Simulation summary

Within SevenNet-0 (machine-learned potential), germanium-site tin in SrGeP2O8 (C2/m) (1 in 4) is found to have a substitution energy of -0.13 eV.